Crystal & Case & Theory & Remark & Result \\
\hline
polar orthorhombic (Pca21) HfO2 with Al on 3.12% of the cation sites, Y on 3.12% of the cation sites and compensating vacancies on 1.56% of the O sites & stress-free, one quasi-random Hf30AlYO63 cell & r²SCAN+rVV10 & - & mean static permittivity (at fixed strain) 21.0; static permittivity along the long axis a (at fixed strain) 18.2; static permittivity along b (at fixed strain) 22.6; static permittivity along the polar axis c (at fixed strain) 22.2 \\
oxygen vacancy with incorporated fluorine near the interface between amorphous La$_{2}$O$_{3}$ and the amorphous SiO$_{2}$ beneath it & in the amorphous SiO$_{2}$, 0.3 Å away from interface 1 & HISS & one site in one model; not checked against measurements & passivation reaction energy (negative if exothermic) exchanging atoms with F2 molecules (Fermi level at mid-gap of amorphous La2O3) -6.04 eV; passivation reaction energy (negative if exothermic) from HF, releasing 1/2 H2 (Fermi level at mid-gap of amorphous La2O3) -3.00 eV \\